Calculated properties

Calculations on the gas-phase reaction AlMeCl2 + H2O → AlCl2(OH) + CH4 with transition-state theory on PBE0-D3(BJ) (remark: not checked against measurements; the reactants first form a complex; the barrier from the reactants' complex may be much higher) yield a common logarithm of the pseudo-unimolecular rate constant in s⁻¹ at 200 °C with the co-reactant at 100 Pa of 3.8, a common logarithm of the pseudo-unimolecular rate constant in s⁻¹ at 300 °C with the co-reactant at 100 Pa of 3.6 and a common logarithm of the pseudo-unimolecular rate constant in s⁻¹ at 400 °C with the co-reactant at 100 Pa of 3.4. With r2SCAN, we obtain for Au at the Σ3 (112)[1-10] symmetric tilt grain boundary in fcc Cu (one solute atom per 0.63 nm²) (remark: not checked against measurements) a segregation energy to the free surface, referenced to a substitutional solute in bulk Cu, without solute migration to another surface site after cleavage (negative favours segregation) of -0.54 eV. With HSE06 ΔSCF on r²SCAN geometries, we obtain for gold incorporated on the gallium sublattice (Au_Ga) in GaAs (gallium monoarsenide) (charge -2, atom: As with 3 Ga at 2.41 Å and 1 Au at 2.48 Å, 2.5 Å from the defect) (remark: such values missed their lab check; one k-point can split like atoms by about 0.3 eV) an As 3d core-level shift (CLS) referenced to the ideal bulk crystal of -0.91 eV. Calculations on InAlP2 (P-4m2) with 3.12% of the P sites occupied by S (6.8×10²⁰ cm⁻³) (ordered alloy, periodic array of neutral dopants, at the undoped r2SCAN lattice, no spin-orbit coupling) with r2SCAN (remark: the same calculation in HSE06 missed its lab check) yield a c-axis optical effective mass of the undoped host at the same electron density in the rigid-band approximation of 0.335 m_0 and a basal-plane (⊥ c) electron conductivity mass of the pristine host under equivalent rigid-band n-type doping of 0.499 m_0. With RPBE//r²SCAN+rVV10, we obtain for the reaction B(CH3)3(g) → B(CH3)2* + CH3* (dissociative adsorption) at neighbouring atoms of two dimers in one row (bare Si and bare Si) on H/Si(001)-(2×1), H-covered everywhere but the reaction site (2.36 nm² cell) (remark: r2SCAN+rVV10 missed its lab check on barriers) a forward reaction barrier from the adsorbed state of 0.22 eV, an E_TS − E(separated reactants) of 0.38 eV, a reverse activation barrier E_a(rev) of 1.97 eV and an energetic span δE, max(E_j − E_i) with state j after state i of 0.38 eV. With a mean-field microkinetic model on r²SCAN+rVV10//rev-vdW-DF2 (worse than guessing on published processes), we obtain for plasma-free ALD of W onto W(110) from (η5-C5H5)2WH2 and O2, dosed in that order (doses: 10 Pa for 2 s then 100 Pa for 10 s, with 5 s purges) (remark: this model missed its lab check; the growth of metal is probably false, as such processes give oxides; the precursor already loosens a ligand as it lands; the model has no sink for the precursor's carbon, so any that stays limits growth; saturation is unsure, as dense layers rebuild the surface; no growth of W, with solid W17O47 favoured; that may be false, as this functional puts deposition too far uphill) a net GPC (W, 300 °C) of 0.00 atoms/nm². Calculations on Ru (elemental ruthenium) in Fm-3m, No. 225 (under a constant hydrostatic pressure of 8 GPa) with PBEsol yield a unit-cell edge length a of 3.741 Å. With r²SCAN on HSE06 geometries, we obtain for a nitrogen–nitrogen defect pair (N_O–N_O) in InGaZnO4 (indium gallium zinc oxide) in P2/m, No. 10 (Ga and Zn ordered in rows, charge +2, spin 1, on the O site with 2 Ga and 2 Zn at a mean 1.99 Å and the O site with 3 In and 1 Zn at a mean 2.12 Å, about C1 symmetry, nucleus: In with 5 O at 2.08 to 2.31 Å and 1 N at 2.22 Å, 2.22 Å from the atom with the most spin) (remark: the ground state is unsure; the isotropic part lacks core polarization) an indium-115 isotropic HFC constant of 233 MHz and an axial hyperfine parameter b for indium-115 (with A∥ = a + 2b) of 13.1 MHz.